- clean GaN(101̄0) slab, Ge atom (in GeH3; bonded to 3 H, and to N of the surface) of reacted GeH4 (split into GeH3 (on N) and H (on Ga)), adsorbate coverage of 1.01 per nm²: HSE06 ΔSCF on r2SCAN+rVV10 geometries (remark: its lab check passed, but had no case like this; a 3p hole stands in for the 3d one; other products may be lower) core-level Ge 3d5/2 binding energy (from the vacuum level of the adsorbate-free surface, calibrated to one measured line) 36.07 eV
- 2H-AlN, Ti_Al, charge 0, spin 1/2, about Cs symmetry, nucleus: N with 3 Al at 1.87 to 1.88 Å and 1 Ti at 2.06 Å, 2.06 Å from the atom with the most spin: HSE06 net p spin on the atom (in its PAW sphere) 0.002 electrons
- α-Al₂O₃ (R3̄c), Tc_Al, charge +2, spin 1, about C1 symmetry, nucleus: Al with 6 O at 1.84 to 1.96 Å, 3.32 Å from the atom with the most spin: r2SCAN on HSE06 geometries quadrupole coupling eQVzz/h of ²⁷Al -2.13 MHz, net spin on the atom (in its Voronoi cell) 0.006 electrons
- interfacial As-vacancy–H complex in the coherently strained In₀.₅Ga₀.₅As/InP(001) heterostructure, 0.8 Å from interface 1 on the In₀.₅Ga₀.₅As side: TASK (remark: one site in one model; the same calculation in HSE06 missed its lab check) transition level above valence band of In0.5Ga0.5As (0/-1) 0.80 eV
- am-In₂O₃, In atom (bonded to 6 O; 2.71 Å from the defect) at interstitial H (charge +1; as a hydroxyl; nearest metals In at 2.7 Å, In at 2.7 Å, In at 2.7 Å, In at 3.2 Å and In at 3.8 Å): r2SCAN (remark: not checked against measurements; a learned potential made the glass; the structure isn't a minimum in HSE06; without the cell's charged background, about 0.2 eV higher per unit of positive charge; with the core hole its sign may differ) initial-state In 1s binding-energy shift (relative to its element's mean in the defect-free film) 0.03 eV, initial-state In 1s binding-energy shift (relative to the same atom without the defect) 0.29 eV
- Ta(NtBu)(NEt2)3 adsorbed on bare Al(111), molecularly adsorbed at 0.69 per nm²: r2SCAN+rVV10 (remark: partly dissociated, with a bond stretched by over 18%; some Bader basins are ill defined) net Bader charge on the adsorbate -0.82 e
- amorphous indium-gallium oxide (2:1 In:Ga), O atom (bonded to 2 In and 1 Ga at 1.81 to 2.17 Å), quenched sample no. 6, free of defects: r2SCAN with semicore states (remark: such values missed their lab check; a learned potential made the glass) quadrupole coupling C_Q of ¹⁷O 5.99 MHz
- amorphous InGaZnO₄ surface carrying 6.9 × 10¹⁴ OH/cm², band of the O-H stretch of OH bonded to Ga (one mode per cell) at the reacting site after the step O-HfCl3* + H2O → O-HfCl2(OH)* + HCl (earlier: HfCl4 binds at O-H and loses Cl as HCl), cell covering 1.2 square nanometres: r2SCAN+rVV10 (remark: such values missed their lab check in r2SCAN+rVV10; one small patch, and a learned potential made the glass; other bonds also changed, which the equation doesn't show; the product may have lower forms) harmonic wavenumber 3803 cm-1, anharmonic wavenumber (Morse estimate) 3617 cm-1, harmonic wavenumber with D in place of H 2769 cm-1
- F-terminated monoclinic HfO₂(001) (7.6 bridging F/nm²), P atom (bonded to 3 H, and to Hf of the surface) of intact adsorbed PH3, adsorbate coverage of 0.95 per nm²: r2SCAN on r2SCAN+rVV10 geometries (remark: one of several forms of this termination; the surface is metastable, as it has a lower form) Bader charge of P (ground state) 1.49 e, Bader charge of P (with the core hole, counting its charge) 0.30 e, adsorbate's gain of Bader electrons with the core hole (which overstates the charge transfer) 0.19
- amorphous gallium-zinc oxide (1:1 Ga:Zn), O atom (neighbours Ga at 1.81 Å (which has 4 O), Ga at 1.93 Å (5 O), Zn at 1.94 Å (4 O)), pristine, quenched model 2, 1 eV broadening, energies calibrated against the measured ZnO peak: r2SCAN with a full core hole (remark: such values missed their lab check; a learned potential made the glass) onset of the O K-edge absorption (where the cross-section reaches 0.25 Mb) 532.30 eV, centroid of the O K-edge absorption (over 528 to 548 eV) 538.80 eV, peak energy of the O K-edge absorption (1st of 2 peaks) 534.5 eV, peak energy of the O K-edge absorption (2nd of 2 peaks) 537.5 eV
- reaction Rh(EtCp)(cod)* → Rh(cyclo[CCH2CH2CHCHCH2CH2CH])(EtCp)* + H* on Rh(100), cod: 1,5-cyclooctadiene: r2SCAN+rVV10//rev-vdW-DF2 (remark: the same calculation in rev-vdW-DF2 missed its lab check; an adsorbed state has a lower form, perhaps behind a barrier; the path may rise further; only an estimate, as no saddle converged; further bonds break past the saddle) activation barrier from the adsorbed reactant 0.10 eV
- amorphous indium-gallium oxide (1:2 In:Ga), O atom (bonded to 1 In and 2 Ga; 2.95 Å from the defect) at an O vacancy holding one H (charge -1; as H on metal; the missing O was bonded to 1 In and 2 Ga; nearest metals Ga at 1.7 Å, Ga at 1.9 Å, In at 2.2 Å, In at 3.2 Å and Ga at 3.5 Å): r2SCAN (remark: such values missed their lab check; a learned potential made the glass; the structure isn't a minimum in HSE06; metals trap two of the electrons, and in HSE06 such forms are almost never as stable as charge +1) quadrupole coupling C_Q of ¹⁷O 5.95 MHz, field-gradient asymmetry η 0.07
- bare monoclinic ZrO2(001), etch step *Zr + *OH + HBr(g) → *Zr-Br + H2O(g) (HBr turning OH into H2O; once the site has reacted with 1 HBr), 1.07 nm² cell: r2SCAN+rVV10 (remark: not checked against measurements; the surface is metastable, as it has a lower form) adsorption energy before reaction (negative if bound) -0.51 eV
- rutile SnO₂ (P4₂/mnm), Mg_Sn, charge state -1, 1 unpaired electron, free-carrier scattering neglected, defect concentration 1×10²⁰ cm⁻³, directionally averaged: r2SCAN + T-matrix and Boltzmann transport (remark: this method missed its lab check on dopants that give free carriers; the defect's scattering is probably a little low; leaves out scattering by the defect's spin or reorientation; the change in the bonds probably reaches beyond the atoms calculated; sensitive to a small gap between the defect's levels) lattice thermal conductivity at 200 K 46.9 W/(m K), lattice thermal conductivity at 400 K 24.9 W/(m K), lattice thermal conductivity at 600 K 17.1 W/(m K)
- Al3Ir (P63/mmc), free-standing 0.39 nm thick (0001) film, 3 atomic layers, both faces Al-terminated and cut 1.32 Å above the next Al/Ir layer: r2SCAN (remark: not checked against measurements; magnetic here, unlike the bulk, perhaps spuriously) excess energy over the bulk crystal (0 K) 0.856 eV/atom, excess energy per nominal surface area (0 K) 1.74 J/m²
- tetragonal SrTiO3 (I4/mcm), vanadium (V, which isn't a vacancy) on Ti's site, charge -1, spin 1, about C1 symmetry, nucleus: O with 1 Ti at 1.93 Å, 1 V at 1.96 Å and 4 Sr at 2.68 to 2.81 Å, 1.96 Å from the atom with the most spin: HSE06 (remark: some of the distortion may be the host's own) isotropic ¹⁷O hyperfine coupling a 3.43 MHz, axial ¹⁷O hyperfine coupling b (A∥ = a + 2b) -1.71 MHz, quadrupole coupling eQVzz/h of ¹⁷O -1.40 MHz, field-gradient asymmetry η 0.65, net spin on the atom (in its Voronoi cell) 0.012 electrons, net s spin on the atom (in its PAW sphere) -0.001 electrons